## orthorhombic BaSrSnO₄ (No. 63)
HSE06 results
formation enthalpy: -2.5 eV/atom